When [Sn(NO3)2(H2O)2]⁰(aq) (roughly pentagonal pyramidal, singlet, ligand bound by 4 O; ligand, in any protonation state: nitrate) is calculated with B3LYP-D4/C-PCM with no outer waters, the shortest Sn–O_lig distance is 2.309 Å, the d_max(Sn–O_L) is 2.787 Å, the shortest Sn–Ow bond distance is 2.545 Å and the largest Sn–Ow bond distance is 2.561 Å.